{"formula": "tetragonal AlInLa2O2", "sg": "P4mm, #99", "xc": "MACE-MPA-0 (machine-learned potential)", "mixing energy relative to LaInO and LaAlO in the P4/nmm structure [meV per atom]": -1.546}